First-principles data

| crystal | symmetry | case | method | remark | result |
|---|---|---|---|---|---|
| monoclinic HfO2 | P21/c | Ca on Hf's site next to S on O's site, charge -1, spin 1/2, on the O site with 3 Hf at a mean 2.08 Å, about C1 symmetry, nucleus: Hf with 7 O at 2.05 to 2.25 Å and 1 S at 2.75 Å, 2.75 Å from the atom with the most spin | DD-PBE0 on HSE06 geometries | this charge is never the stable one | net spin on the atom (in its Voronoi cell) -0.006 electrons |
| amorphous InGaZnO4 cooled from the melt at 3 K/ps | - | O atom (bonded to 1 In, 2 Ga and 1 Zn; 3.37 Å from the defect) at an O vacancy with one H 3.6 Å away (charge -1; as H on metal; the missing O was bonded to 2 In and 1 Zn; the metals nearest to the vacant site are Zn at 1.4 Å, Ga at 1.5 Å, In at 2.4 Å, Zn at 2.9 Å and Zn at 3.5 Å) | r2SCAN meta-GGA | such values missed their lab check; a learned potential made the glass; metals trap two of the electrons, and in HSE06 such forms are almost never as stable as charge +1 | quadrupole coupling C_Q of ¹⁷O -2.14 MHz; field-gradient asymmetry η 0.27 |
| amorphous silicon nitride with excess silicon and 13 at.% incorporated H (SiN:H, simulated as Si52N56H16) | - | reaction Si-H + NH3 → Si-NH2 + H2 of one molecule with one Si-H bond, for a single site chosen for its low-energy transition state, bond length 1.48 Å, the Si under attack bound to 1 H and 3 N and the departing H to 1 Si | r2SCAN+rVV10 | the glass is a bond-switching model; other bonds change too | zero-point correction to the energy of the molecule beside the bond before it reacts (relative to the free gas and the empty glass) 0.14 eV |
| β-Si3N4 | P63/m | C on Si's site next to a vacancy of N, on the N site with 3 Si neighbours at a mean 1.74 Å, net spin 0 μB at charge -1 and 1 μB at charge -2, in a metastable form at charge -1 | HSE06 hybrid DFT | such barriers missed their lab check, and real ones can be far lower | classical capture barrier from the configuration-coordinate curves (electron capture at charge -1) 0.37 eV; Marcus capture barrier (electron capture at charge -1) 0.34 eV |
| a-GaZnO (Ga:Zn = 1:5) | - | O atom (bonded to 4 Zn; 2.63 Å from the defect) at an O vacancy holding one H (charge -1; as H on metal; the missing O was bonded to 4 Zn; nearest metals Zn at 1.6 Å, Zn at 1.8 Å, Zn at 2.1 Å, Zn at 2.3 Å and Zn at 3.1 Å) | r2SCAN meta-GGA | not checked against measurements; a learned potential made the glass; it may ionize in a larger cell; metals trap two of the electrons, and in HSE06 such forms are almost never as stable as charge +1; without the cell's charged background, about 0.2 eV higher per unit of positive charge; with the core hole its sign may differ | initial-state O 1s binding-energy shift (relative to its element's mean in the defect-free film) -0.16 eV; initial-state O 1s binding-energy shift (relative to the same atom without the defect) -0.20 eV |
| aluminium nitride (AlN) | - | Y substituting for Al complexed with a missing N atom, ground-state structure at each charge state q | r2SCAN meta-GGA | the spin is unsure; not checked against measurements | transition level above valence band (0/-1) 3.78 eV; pressure coefficient of the transition level's height above the valence band (0/-1) 10 meV/GPa; pressure coefficient of the transition level's depth below the conduction band (0/-1) 32 meV/GPa |
| wurtzite GaN | P63mc | Pt on Ga's site, charge +1, spin 1, about Cs symmetry | HSE06 hybrid DFT | the ground state is unsure | net spin on all the Ga atoms 0.07 electrons; net spin on all the N atoms 1.02 electrons; net spin on all the Pt atoms 0.91 electrons |
| AgCl(100) slab | - | reaction Ag* + Cl* + PMe3(g) → Ag vacancy + AgCl(PMe3)(g) at a top Ag atom (originally bonded to 4 Cl), periodic surface cell, 1.81 nm² in area | RPBE//r2SCAN+rVV10 | not checked against measurements; the whole slab distorted, so it may not be the real surface | overall reaction energy per atom removed -0.66 eV |
| perovskite BaZrO3 supercell of 8 formula units with 1 Zr replaced by Zn and 1 O removed | - | lowest-energy config. found, stress = 0, SG Cm, pseudocubic a ≤ b ≤ c | r2SCAN+rVV10 | not checked against measurements; its symmetry isn't settled; includes local shifts around the defects | mean polar displacement of Zr along a 0.000 Å; mean polar displacement of Zr along b 0.000 Å; mean polar displacement of Zr along c 0.046 Å |
| CH3CH2OH* → CH2CH2OH* + H* step on rhodium(111) carrying 2.5 preadsorbed N,N'-dimethylacetamidinate (Me-amd) ligands per nm² | - | 1.57 nm² cell, Me-amd: N,N'-dimethylacetamidinate | rev-vdW-DF2 | this method missed its lab check on clean surfaces' barriers; it binds differently on the clean surface; the clean surface's cell may differ in width | energy of the transition state less that on the clean surface, both relative to the gas 0.17 eV |
| the gas-phase protolysis CoCl2 + H2O2 → Co(OOH)Cl + HCl | - | - | collision-limit rate theory on PBE0-D3(BJ)//ωB97X-D3(BJ) | the same calculation in ωB97M-V missed its lab check on rates; no saddle was found, and the real rate may be far lower | log10 of an upper bound on the rate constant in cm³ molecule⁻¹ s⁻¹ (100 °C, high-pressure limit) -16.3; log10 of an upper bound on the rate constant in cm³ molecule⁻¹ s⁻¹ (200 °C, high-pressure limit) -14.7; log10 of an upper bound on the rate constant in cm³ molecule⁻¹ s⁻¹ (300 °C, high-pressure limit) -13.6; log10 of an upper bound on the rate constant in cm³ molecule⁻¹ s⁻¹ (400 °C, high-pressure limit) -12.8 |
| a-InGaO (In:Ga = 1:2) | - | O vacancy (charge +1; the missing O was bonded to 1 In and 2 Ga; nearest metals Ga at 1.6 Å, In at 1.8 Å, Ga at 2.6 Å, Ga at 3.3 Å and In at 3.4 Å) | r2SCAN meta-GGA | not checked against measurements; a learned potential made the glass; this form is never the stable one in HSE06 | standard deviation of the whole ESR pattern from In, Ga and H hyperfine splittings 130.7 mT; standard deviation of the whole ESR pattern from In, Ga and H hyperfine splittings (without the nucleus that adds most) 58.3 mT; participation ratio of the spin (as a share of a cell of about 180 atoms) 0.044 |